Q: What does LDA give for ordered Ge₀.₈₇₅Si₀.₁₂₅ (P3m1)?
A: The volume per atom is 22.2 Å³/atom.

Task: estimate the GGA-PBE result for Li₁₆Nb₂N₈O (R3̄).
Answer: volume per atom 9.7 Å³/atom

Q: What does r²SCAN give for ordered CoSi₀.₂₅Ge₀.₇₅ (R3)?
A: The volume per atom is 11.6 Å³/atom.

Q: What does PBE+D3 give for InGaGe (P6₃/mmc)?
A: The volume per atom is 23.1 Å³/atom.